When a substitutional Li impurity at the Al site in AlN (charge 0, spin 1, about Cs symmetry, nucleus: N with 4 Al at 1.89 Å, 2.9 Å from the atom with the most spin, mean of 5 alike) is calculated with DD-PBE0 on HSE06 geometries, the isotropic ¹⁴N hyperfine coupling a is 1.51 MHz, the axial ¹⁴N hyperfine coupling b (A∥ = a + 2b) is 1.30 MHz, the quadrupole coupling eQVzz/h of ¹⁴N is 0.22 MHz and the net spin on the atom (in its Voronoi cell) is 0.044 electrons.